Calculated properties

formula, space group, system, experiment, functional, remark, result
ordered Hg0.5Zn0.5F2, Cmmm, -, -, SevenNet-0 (machine-learned potential), -, isotropic shear modulus μ (Hill approximation) 15.88 GPa; E_Hill 44.86 GPa
LiAgF2, Cm, -0.8% uniaxial strain along [100], -, PBEsol, doubtful: the differences between the cells may be largely numerical noise or rounding, CBM effective mass 0.76 m_0
anatase-type zirconium(IV) oxide, -, -, ZrO2 (phase not stated): formation enthalpy = -258.2 kcal/mol (298 K), LDA, -, ΔEf -3.85 eV per atom
ordered AlP0.875As0.125, Cm, -, -, rSCAN, doubtful, CBM effective mass 0.23 m_0
NaAuClI, Pmm2, -, -, PBE+D3(BJ), -, length of lattice vector a 4.544 angstrom; unit-cell parameter b 5.064 angstrom; length of lattice vector c 4.613 angstrom; crystal density 5.980 g/cm3; nearest-neighbor distance averaged over all atoms 2.660 angstrom
Cd3MgZn2O6, P31m, under uniaxial strain of -1% in the [11-20] direction, -, r2SCAN, -, lowest zone-centre optic mode frequency (negative when imaginary) 70.05 cm-1
GeNBr, -, freestanding sheet, -, r2SCAN, -, EA 4.88 eV
MnZnO2, Cm, -, -, PBE, -, volume per atom 12.9 Å³ per atom
Ni4Si3Ge, Pm, +3% uniaxial strain along [100], -, GFN1-xTB (tight binding), doubtful: it relaxed to a cell whose proportions differ from the given one's by over 8%, E_strained − E_unstrained 2.773 meV per atom; uniaxial stress σ (positive in tension) 1.859 GPa
Ba2TiTaO6, P4/mmm, "(110) plane strained biaxially by -3%, remaining dimensions unchanged", -, r2SCAN, -, DOS within ~0.2 eV of EF 0.203 states/eV per atom
PtNi3, C2/m, under uniaxial strain of +1% in the [001] direction, -, PET-OMat-S (machine-learned potential), -, E_strained − E_unstrained 0.831 meV per atom; uniaxial stress σ (positive in tension) 2.233 GPa
AlS (aluminium monosulfide), -, "freestanding sheet, at the lattice parameters of AlSe", -, HSE06@PBE, -, IP 5.78 eV
ordered GaP0.75As0.25, Cm, -, -, PET-OMat-S (machine-learned potential), -, ΔEf -0.39 eV per atom
RhCo2Ni, Pmm2, under uniaxial strain of +1.2% in the [010] direction, -, PBE, -, magnetic moment 1.21 μB/atom
YRu2Si2, I4/mmm, -, -, PBE, -, DOS within ~0.2 eV of EF 0.504 states/eV per atom
HfSe2 (hafnium(IV) selenide), -, "freestanding sheet, at the lattice parameters of HfS2", -, r2SCAN, -, theoretical band gap 0.56 eV
CaZn2As2, P-3m1, -, -, PBEsol+D3, -, ΔEf -0.63 eV per atom
Sn2GeSi, P-4m2, at 1.5 GPa, -, LDA, -, "theoretical direct gap Eg,dir 0.426 eV"
GeSi3, C2, -, -, PBE, -, ΔEf 0.17 eV per atom
Ta2WCo9, R3m, under uniaxial strain of +1.5% in the [0001] direction, -, WC, -, DOS within ~0.4 eV of EF 0.969 states/eV per atom
TaCrN2, P4/mmm, -, -, optB88-vdW, doubtful, ⟨vF⟩ 5.878 10⁵ m/s
ordered Ge0.5Si0.5PCl, Pmm2, -, -, r2SCAN+rVV10, -, DOS within ~0.2 eV of EF 0.312 states/eV per atom
HoTiCo11, Imm2, -, -, PBE, -, volume per atom 12.4 Å³ per atom
PtNiTe2, P-3m1, under uniaxial strain of +1.5% in the [1-100] direction, -, LDA, -, DOS within ~0.2 eV of EF 0.642 states/eV per atom
ordered Hf0.5Ti0.5C, Pmmn, -, -, PET-OMAD-S (machine-learned potential), without LO-TO splitting, highest optical phonon frequency at Γ 684 cm-1
HfVGa4, Pmmm, -, -, PBE, -, magnetic moment 0.15 μB/atom
MoTe2 (molybdenum(IV) telluride), -, "freestanding sheet, +2.4% in-plane biaxial strain", -, PBE, without LO-TO splitting, highest optical phonon frequency at Γ 281 cm-1
8H-zinc monosulfide, -, -, band gap = 3.83 eV (8H), HSE06@PBE, -, theoretical band gap 3.43 eV
ordered In0.5Ga0.5P0.5As0.5, P3m1, (0001) in-plane biaxial strain of +2%, -, SevenNet-l3i5 (machine-learned potential), -, volume per atom 25.9 Å³ per atom
MnBC, P-6m2, -, -, PBE, -, crystal density 5.252 g/cm3; nearest-neighbor distance averaged over all atoms 1.882 angstrom; length of lattice vector a 2.776 angstrom; length of lattice vector c 3.685 angstrom; ⟨d⟩ from the Mn site to its 12 NNs 2.442 angstrom
corundum divanadium trioxide, R-3c, +1.5% shear deformation between [0001] and [1-100], -, PBEsol, -, magnetic moment 0.44 μB/atom
K2TaSbO6, Fm-3m, -, -, r2SCAN, -, static dielectric constant κ 19.0